Computed values

## HfO2/SiO2 on Si0.75Ge0.25(001) strained to Si, added Br atom (bonded to 1 Si at 2.23 Å; 1.5 Å into the amorphous SiO2 from the Si0.75Ge0.25/SiO2 interface at the channel's lower face) at a Si dangling bond (backed by two Ge and one O) with added Br (charge 0; 0.6 Å into the amorphous SiO2 from the Si0.75Ge0.25/SiO2 interface at the channel's lower face) in a stack
PBEsol ΔSCF on HSE06 geometries results
remark: atoms' shifts narrowly missed their lab check; one small model of the interface; the alloy is an ordered stand-in
Br 3d5/2 BE referenced to the Si0.75Ge0.25 VBM (calibrated to a single experimental peak): 69.51 eV

## bare (0001)-oriented slab of hexagonal La2O3, Br atom (bonded to 2 La of the surface; accepting an H bond from O) of reacted HBr (split into Br (on La) and H (on O)), adsorbed at an areal density of 0.83/nm²
r2SCAN ΔSCF on r2SCAN+rVV10 geometries results
remark: its lab check passed, but had no case like this; other products may be lower; a little less sure, as it converged slowly
E_B(Br 3d5/2) (adsorbate-free surface E_vac = 0, calibrated to one experimental line): 72.87 eV